Within rev-vdW-DF2, a sheet of NbSnS2Se2 [Pm] (2 layers) is found to have a density of states within about 0.2 eV of the Fermi level of 0.394 states/eV per atom.
A nanosheet of Hf₂SSeTe₂ [Pm, no. 6] (layer count 2) was studied in rev-vdW-DF2, where its density of states within about 0.2 eV of the Fermi level equals 0.178 states/eV per atom.